Simulation summary

YHBrI in P-3m1, sheet, 2 layers | HSE06+D3 | calculated bandgap energy: 4.22 eV
L12 AlNi3, substitutional rhenium impurity at the nickel site, 1 in every 24 substituted | PBEsol+DMFT | largest lasting magnetic moment of any d shell in the paramagnetic regime: 0.158 μB | largest instantaneous d-electron local moment: 1.015 μB
RbLiRhF6 in P312, (11-20) surface, 10.5 Å film | r2SCAN+rVV10 | net magnetic moment μ: 0.11 μB/atom
NiCoSc4Mg4 in Cmmm | SevenNet-l3i5 (machine-learned potential) | polycrystalline shear wave velocity: 2.458 km/s | Debye temperature from elastic wave velocities: 302.4 K
Cu2Ag2Co3 in I4mm, (100) surface, 5.3 Å thick | PBEsol | specific surface energy: 1.71 J/m^2
PdIr4Sc5 in P4/mmm, (110) surface, 4.5 Å thick | PBEsol | electron work function: 3.82 eV
GaNi4Zr in F-43m, neutral vacancy on the nickel sublattice, cell size N_atoms = 24 | r2SCAN | density of states within about 0.4 eV of the Fermi energy: 0.784 states/eV per atom
D019 Ti3In in P63/mmc, Na substituting for Ti, 16.7% Na | LDA | density of states within about 0.4 eV of the Fermi energy: 1.285 states/eV per atom
YFeGe2 in R-3m | HSE06 (remark: not the ground state) | net magnetic moment μ: 0.47 μB/atom
Sr2Pd4GeBi3 in P-4m2, neutral palladium antisite on the bismuth site (4-fold site), pure-element reservoirs, 30-atom supercell | HSE06 (remark: doubtful: it includes the strain energy of another functional's geometry) | E_f: 0.44 eV
IrZr6TeSe in P-62c | PET-OMat-S (machine-learned potential) | shear modulus (VRH average): 45.71 GPa | modulus of elasticity (Hill average): 120.8 GPa | maximum phonon frequency at Γ (simulation cell): 229.0 cm⁻¹ | mixing energy relative to Zr6IrTe2 and Zr6IrSe2 in the P-62m structure: 11.39 meV per atom | VRH Poisson's ratio: 0.322 | longitudinal sound velocity vl (polycrystalline): 4.588 km/s
BiKSTe in R3m, (11-20) surface, 8.6 Å thick | HSE06 | calculated lowest direct band-gap energy E_dir: 2.401 eV
PdHf2Si2 in C2/m, substitutional germanium impurity at the silicon site (next to 5 Hf, 3 Pd and 1 Si), 1 in every 12 substituted | PET-OMAD-S (machine-learned potential) | ΔE_sub: 0.53 eV
Mg6ZnGa in C2/m, neutral C interstitial, 32-atom cell | HSE06 | density of states within about 0.4 eV of the Fermi energy: 0.326 states/eV per atom
Ru2Ti3 in P4/mmm, (110) surface, 4.3 Å thick | HSE06 | electron work function: 4.18 eV
YRh2Ga2 in P4/nmm, (100) surface, 6.3 Å film | BEEF-vdW | electron work function: 4.34 eV
Mn2Ge, (10-10) film, about 14 Å thick, with Fe for the outermost Mn | BEEF-vdW | calculated bandgap energy: 0.00 eV
Al3Ga3ScN7 in Cm, substitutional carbon impurity at the nitrogen site (site 3 of 7), 1 in every 21 substituted | r2SCAN+D3(BJ) (remark: doubtful: it includes the strain energy of another functional's geometry) | ΔE_sub: 4.54 eV
Zn2CdMgSe4 in Cm | PET-OMat-S+D3(BJ) (machine-learned potential) | cell volume per atom: 24.9 Å3/atom
TiTaMoRh in F-43m, Cr substituting for Mo, 1 in 8 | PBEsol | density of states within about 0.4 eV of the Fermi energy: 0.560 states/eV per atom
ZnIr3Y2 in R-3m, neutral vacancy on the yttrium sublattice, cell size N_atoms = 24 | PBEsol | density of states within about 0.4 eV of the Fermi energy: 0.795 states/eV per atom
MnP-type PtSi, substitutional gallium impurity at the silicon site, 6.25% Ga-doped | r2SCAN | unit-cell edge length a: 5.610 Å | unit-cell parameter b: 3.611 Å | c: 5.973 Å | mean dopant–neighbour distance over the 8 closest atoms: 2.659 Å | relative change in mean atomic volume: 0.188 %
Ir6FeMo in P4/mmm | PBEsol+SOC (remark: not the ground state) | density of states within about 0.4 eV of the Fermi energy: 0.900 states/eV per atom | maximum local spin moment: 2.806 μB | magnitude of the largest atomic orbital magnetic moment: 0.093 μB
Ga2In2SSe3 in P1, neutral vacancy on the gallium sublattice (site 3 of 4), cell size N_atoms = 32 | r2SCAN+D3(BJ) | average outward displacement of the defect's nearest neighbors: -0.259 Å | maximum host-atom displacement: 1.423 Å
Ga4CoRh3 in P4/mmm | r2SCAN | net magnetic moment μ: 0.13 μB/atom
ScMg15 in P-6m2, neutral vacancy on the magnesium sublattice (site 5 of 5), cell size N_atoms = 48 | r2SCAN | density of states within about 0.4 eV of the Fermi energy: 0.458 states/eV per atom
ordered Sn0.1Ge0.9 in I-4m2, substitutional silicon impurity at the tin site, 1 in every 5 substituted | PBEsol | ΔE_sub: -0.18 eV
Ag4LaMg5 in P4/mmm, (101) surface, 9.7 Å thick | PBEsol | density of states within about 0.2 eV of the Fermi energy: 0.553 states/eV per atom
Sc4GeN3 in P6_3/mmc, substitutional tin impurity at the germanium site, 25% Sn-doped | PBEsol | density of states within about 0.4 eV of the Fermi energy: 0.190 states/eV per atom
Al5Y4La in P4/mmm | rev-vdW-DF2 | density of states within about 0.2 eV of the Fermi energy: 0.369 states/eV per atom
Rh2CaGe2 in P4/nmm, (100) surface, 4.2 Å thick | r2SCAN+SOC | density of states within about 0.2 eV of the Fermi energy: 0.538 states/eV per atom
SrZrPI in R3m, Na substituting for Sr, 1 in 7 | r2SCAN | unit-cell edge length a: 4.071 Å | c: 22.87 Å | mean dopant–neighbour distance over the 3 closest atoms: 2.852 Å | relative change in mean atomic volume: -0.958 %